Simulation summary

beta-NaFeO2-type lithium gallium sulfide
functional: r²SCAN
ε∞ (r2SCAN): 4.54

Ga4As3N (space group P-43m)
functional: r2SCAN+rVV10
bulk modulus: 91 GPa